Simulation summary

Within r²SCAN, N in place of Si at the interface of C49-TiSi2(021) on Si(110) (1.19×10¹⁴ per cm²) (remark: another sort of site lies lower; a lone dopant may differ; an idealized interface; this method failed its lab check) is found to have an electron injection barrier at the contact of 0.26 eV and a p-type Schottky barrier height of 0.52 eV.
Within r²SCAN+rVV10 with HSE06 band edges, CuS$_2$(100) [Pa$\bar{3}$]/In$_6$WO$_{12}$(11$\bar{2}$0) [R$\bar{3}$] (remark: this method failed a lab check: a barrier's change between two metals on one substrate) is found to have a φ$_{Bn}$ of 2.25 eV and a φ$_{Bp}$ of 1.47 eV.
Within r²SCAN with HSE06 band edges, AuZn on CdS(0001) (remark: this method failed its lab check) is found to have a φ$_{Bn}$ of 0.26 eV and a φ$_{Bp}$ of 1.91 eV.
Within r²SCAN+rVV10, Pd(111) on top of B-type pentoxide-structured Ta$_2$O$_5$(100) is found to have an interlayer distance at the interface of 2.06 angstrom.
Within r²SCAN, the interface between LaSi and Si(110), with segregated Bi is found to have an interface energy of 0.59 J m⁻².
Within r²SCAN+rVV10 with HSE06 band edges, the Al$_2$O$_3$(100) [C2/m]/BaMoO$_4$(001) [I4$_1$/a] heterojunction is found to have a valence band lineup (Al$_2$O$_3$ measured from BaMoO$_4$) of 0.76 eV and a conduction band lineup (Al$_2$O$_3$ measured from BaMoO$_4$) of 1.87 eV.
the NaCl(100) [Fm$\bar{3}$m]/CuInSe$_2$(110) [I$\bar{4}$2d] heterojunction was studied in r²SCAN+rVV10 with HSE06 band edges, where its valence band lineup (NaCl measured from CuInSe$_2$) equals -3.37 eV and its conduction band lineup (NaCl measured from CuInSe$_2$) equals 2.57 eV.
Within r²SCAN+rVV10 with HSE06 band edges, R-3 ZnPtF6(01-12) on Cmcm MgTi2O5(110) is found to have a valence band lineup (ZnPtF$_6$ measured from MgTi$_2$O$_5$) of -0.11 eV and a conduction band lineup (ZnPtF$_6$ measured from MgTi$_2$O$_5$) of -0.29 eV.
Within r²SCAN+rVV10 with HSE06 band edges, I4/mcm Ni2B(101) on P-3m1 La2O3(0001) (remark: this method failed a lab check: a barrier's change between two metals on one substrate) is found to have a φ$_{Bn}$ of 2.41 eV and a φ$_{Bp}$ of 2.87 eV.
HfS$_2$(0001) [P$\bar{3}$m1] on a Cu$_2$CdSnTe$_4$(001) [I$\bar{4}$2m] substrate was studied in r²SCAN+rVV10, where its interface separation energy equals 0.29 J m⁻², its minimum interfacial distance equals 2.31 angstrom and its interface dipole barrier equals 0.45 eV.
Within r²SCAN+rVV10, Ni$_3$Sn$_4$(100) [C2/m] on a CoGe$_2$(201) [Cmce] substrate is found to have an interface separation energy of 2.52 J m⁻², a minimum interfacial distance of 2.26 angstrom and a contact potential difference of -0.62 eV.
Within r²SCAN+rVV10 with HSE06 band edges, Bi(0001) on top of Mg-terminated cubic perovskite-structured KMgF$_3$(001) is found to have a φ$_{Bn}$ of 4.91 eV.